Compound & Space group & System & Theory & Remark & Base-10 logarithm of the number of vacancies per host atom needed to bind half of the argon atoms at 100 °C & Base-10 logarithm of the number of vacancies per host atom needed to bind half of the argon atoms at 400 °C & Base-10 logarithm of the number of vacancies per host atom needed to bind half of the argon atoms at 800 °C \\
\hline
HfN & No. 225 & one Ar atom captured by the N monovacancy & DFT-r2SCAN & not checked against measurements; the small cell strains the interstitial, raising its energy & -50.9 & -28.2 & -17.6 \\
MoN & No. 62 & one Ar atom captured by the Mo monovacancy & r2SCAN+rVV10 on rescaled r2SCAN geometries & not checked against measurements; the small cell strains the interstitial, raising its energy & -75.4 & -41.8 & -26.2 \\
Ni₂Si & No. 62 & one Ar atom captured by the Si monovacancy & RPBE on rescaled r2SCAN geometries & not checked against measurements; the whole cell distorts with the interstitial, so it may depend much on the cell's size; the small cell strains the interstitial, raising its energy & -59.4 & -33.0 & -20.7 \\